Simulation summary

## Ge₂LaRh₂ (I4/mmm), r2SCAN-relaxed structure
r2SCAN+SOC + Boltzmann transport with a constant mean free path results
remark: not checked against measurements
transverse orbital magnetoresistance ratio averaged over three axes for field times mean free path of 100 T nm: 0.67 %
transverse orbital magnetoresistance ratio averaged over three axes for field times mean free path of 1000 T nm: 24 %
longitudinal orbital MR ratio [ρ(B) − ρ(0)]/ρ(0) at Bℓ = 100 T nm, three-axis mean: 0.25 %
longitudinal orbital MR ratio [ρ(B) − ρ(0)]/ρ(0) at Bℓ = 1000 T nm, three-axis mean: 11 %